{"formula": "H-capped silicon (100)-(2×1) surface, one H on each atom of the dimers", "case": "reaction Si-H* + RuCp2 → Si-Ru(C5H5)* + CpH (RuCp2 = bis(cyclopentadienyl)ruthenium), 1.18 nm² periodic slab model", "xc": "optB88-vdW//r2SCAN+rVV10", "remark": "r2SCAN+rVV10 missed its lab check on barriers", "activation barrier (from the adsorbed state) [eV]": 1.75, "transition-state energy (relative to the separated reactants) [eV]": 1.06}
{"formula": "methylated amorphous SiO2 (a model of SiOCH), with 2.8 Si-CH3 and 1.4 OH per nm², carrying the product of O-H* + Ru(dmbd)(CO)3 → O-Ru(CO)3(dmbd·H)*", "case": "reaction Ru(CO)3(dmbd·H)* + H2 → Ru(CO)2(dmbd·H)(H2)* + CO, 1.45 nm² periodic slab model", "xc": "r2SCAN+rVV10", "remark": "not checked against measurements; one patch of a glass that a learned potential made; the ligand could probably leave far faster unaided; the saddle may be that of another motion; the slab may have a lower form", "activation barrier (from the adsorbed state) [eV]": 1.41, "transition-state energy (relative to the separated reactants) [eV]": 1.34}
{"formula": "Si0.5Ge0.5(100)-2×1 capped with one H per dimer atom", "case": "etch step (*Ge)(*GeH)(*Si)SiH + H2O(g) → (*Ge)(*GeH)(*Si)Si(OH) + H2(g) (H2O replacing H), bonded neighbors of one Si in the initial state: H (1.49 Å), Si (2.36 Å), Ge (2.40 Å), Ge (2.45 Å), lateral cell area 1.22 nm²", "xc": "rev-vdW-DF2//r2SCAN+rVV10", "remark": "r2SCAN+rVV10 missed its lab check on barriers; one random arrangement of the alloy", "activation barrier (from the adsorbed state) [eV]": 1.49, "transition-state energy (relative to the separated reactants) [eV]": 1.28, "reverse barrier (from the adsorbed products) [eV]": 1.96, "overall barrier (largest rise from any state to a later one, desorption included) [eV]": 1.49}
{"formula": "amorphous Si3N4 with 4.3 NH2 and 4.3 NH per nm²", "case": "reaction N-H* + Hf(OiPr)4 → N-Hf(OiPr)3* + iPrOH (Hf(OiPr)4 = tetraisopropoxohafnium), 2.33 nm² cell", "xc": "ωB97M-V//r2SCAN+rVV10", "remark": "r2SCAN+rVV10 missed its lab check on barriers; its edge-sharing tetrahedra may be unusually reactive; one patch of a glass that a learned potential made; the slab has a lower form", "activation barrier (from the adsorbed state) [eV]": 1.09, "transition-state energy (relative to the separated reactants) [eV]": -1.22}